{"compound": "Sb2Te3", "system": "Te recoil, tetradymite structure, 6-fold coordinated by Sb, 140-atom supercell at 0 K, r2SCAN+rVV10 lattice constants, recoil ~3° from [10-10] and 36° from a bond direction, impact parameter 1.9 Å with the Sb atom 2.6 Å ahead, single trajectory at 10.9 eV recoil energy", "method": "r2SCAN molecular dynamics", "remark": "an atom ends near the limit at which its site counts as vacant", "final N_vac(Sb)": 1, "final N_vac(Te)": 0.00}